Computed values

Task: estimate the r2SCAN+rVV10 result for the reaction HfCpCl3 → C5H4Cl3Hf* + H* (by C-H scission; HfCpCl3 = trichloro(cyclopentadienyl)hafnium) at a full inhibitor layer of (dimethylamino)trimethylsilane (bound by SiMe3(NMe2) → SiC5H14N* + ½ H2; 1.9 per nm²) on bare Ru(0001) (1.57 nm² cell) (remark: the inhibitors move aside, over an unknown barrier).
Answer: r‡(C–H) for the reacting atoms 1.45 Å, r‡(H–Ru) for the reacting atoms 1.81 Å and r‡(C–Ru) for the reacting atoms 2.16 Å